Computed values

| Formula | Symmetry | Case | Functional | Near-Fermi-level density of states (DOS, window half-width ≈ 0.4 eV) [states/eV per atom] |
|---|---|---|---|---|
| RuIrO4 | Cmmm | F substituting for O (next to 2 Ir and 1 Ru), 1 in 16 | HISS | 0.232 |
| Ta2Nb5Rh | I4/mmm | neutral Rh-on-Nb antisite (next to 2 Nb, 2 Rh and 4 Ta), 32-atom cell | PBEsol | 0.827 |
| MgNi4Sb | F-43m, No. 216 | point defect Zn_Mg, 1/4 substitution | revTPSS | 0.979 |
| YCu4Ga6 | P-6m2 | Si substituting for Ga (12-fold site), 5.56% Si | PBEsol | 0.319 |